Calculated properties

Rb2AgBaCl5 [Cmc21] / r2SCAN with spin–orbit coupling / r2SCAN band gap with spin-orbit coupling: 3.54 eV
Na<sub>3</sub>Li<sub>2</sub>NpO<sub>6</sub> [C2/m] / r2SCAN with spin–orbit coupling / r2SCAN band gap with spin-orbit coupling: 1.16 eV
C<sub>36</sub>H<sub>29</sub>N<sub>3</sub>O<sub>8</sub> [P1] / r2SCAN with spin–orbit coupling / r2SCAN band gap with spin-orbit coupling: 1.58 eV
CuC8H16S4Br [I4] / r2SCAN with spin–orbit coupling / r2SCAN band gap with spin-orbit coupling: 2.60 eV
Tl<sub>3</sub>PbZn<sub>2</sub>F<sub>9</sub> [P-3m1] / r2SCAN with spin–orbit coupling / r2SCAN band gap with spin-orbit coupling: 3.66 eV
Rb<sub>2</sub>BaOsO<sub>6</sub> [R-3] / r2SCAN with spin–orbit coupling / r2SCAN band gap with spin-orbit coupling: 1.30 eV
RuIn<sub>3</sub> [P4<sub>2</sub>/mnm] / r2SCAN with spin–orbit coupling / r2SCAN band gap with spin-orbit coupling: 0.39 eV
CaGaF5 [C2/c] / r2SCAN with spin–orbit coupling / r2SCAN band gap with spin-orbit coupling: 6.97 eV